| formula | space group | system | method | result |
|---|---|---|---|---|
| YZnAsO | P4/nmm | - | r2SCAN, without spin-orbit coupling, averaged at 300 K, over all directions | mean hole mass 0.41 mₑ |
| ilmenite-type TiSnO3 | R-3 | carriers: holes | HSE06 with spin-orbit coupling where it matters, averaged at 300 K, over all directions | mean hole mass in HSE06 0.44 mₑ |